r²SCAN+SOC run on Ti2Ir2In (space group P4/mbm), neutral Ti-on-In antisite, 30-atom cell, from the pure elements (remark: doubtful: it includes the strain energy of another functional's geometry) finished: E_f = -0.06 eV
DFT-HSE06 run on MgY3Ni8 intermetallic (space group Cm), neutral V_{Ni} (site 2 of 4), 36-site supercell, all Δμ = 0 relative to the elemental phases (remark: doubtful: it includes the strain energy of another functional's geometry) finished: E_f = 1.83 eV